DFT results

## Ag (space group Fm3̄m, no. 225), Sc solute atom at an Ag lattice site, coherent TB on (111),
r2SCAN (VASP) results
Bader charge of Sc at the site nearest the fault plane: 1.6 e
distance from Sc on the site closest to the fault plane to its nearest Ag neighbor: 2.920 Å
distance of the Sc atom from its nominal position when occupying the site nearest the fault plane: 0.00 Å
scandium Bader net charge away from the fault (bulk-like site): 1.6 e
smallest scandium–silver separation well away from the fault: 2.917 Å
off-center displacement of Sc far from the fault: 0.00 Å